otherwise H-covered Si(111), band of the Ge-Cl stretch of Cl bonded to Ge (one mode per cell) at the reacting site before the step Cl* + H* → HCl(g) (at two neighbouring top atoms (Ge-Cl and Ge-H)), 1.2 nm² cell | rev-vdW-DF2 | mean length of the stretching bonds: 2.220 Å
α-cristobalite SiO2(101) with 4.9 single silanols per nm², band of the Si-O stretch of OH bonded to Hf and Si (mixed with the torsion of OH bonded to Si; 2 modes per cell) at the reacting site before the step Hf-O-H* + Ti(OMe)4 → Hf-O-Ti(OMe)3* + MeOH (earlier: HfCl4 binds at O-H and loses Cl as HCl, then H2O replaces the grafted group's Cl with OH, releasing HCl (three times)), 1.6 nm² cell | PBEsol | mean length of the stretching bonds: 1.679 Å